compound & symmetry & theory & result \\
\hline
La6Ir4Pd & I-42m & r²SCAN & Pd-site Vzz -16.4 ×10²¹ V/m²; asymmetry parameter of the electric field gradient at Pd 0.00; Pd quadrupolar coupling magnitude 261 MHz; highest ν_NQR(Pd) 78.4 MHz \\
Cs2CuICl6 & I4/mmm & r²SCAN+rVV10 & Cs-site Vzz -0.42 ×10²¹ V/m²; asymmetry parameter of the electric field gradient at Cs 0.00; Cs quadrupolar coupling magnitude 0.035 MHz; highest ν_NQR(Cs) 0.008 MHz; Cu-site Vzz -9.20 ×10²¹ V/m²; asymmetry parameter of the electric field gradient at Cu 0.00 \\
La5Te4S & I4/mmm & r²SCAN+rVV10 & S-site Vzz -3.80 ×10²¹ V/m²; asymmetry parameter of the electric field gradient at S 0.00; S quadrupolar coupling magnitude 6.38 MHz; highest ν_NQR(S) 3.19 MHz \\
BaNiPtGe2 & I-4m2 & r²SCAN & Ba-site Vzz -8.17 ×10²¹ V/m²; asymmetry parameter of the electric field gradient at Ba 0.00; Ba quadrupolar coupling magnitude 46.6 MHz; highest ν_NQR(Ba) 23.3 MHz; Ge-site Vzz 6.58 ×10²¹ V/m²; asymmetry parameter of the electric field gradient at Ge 0.10 \\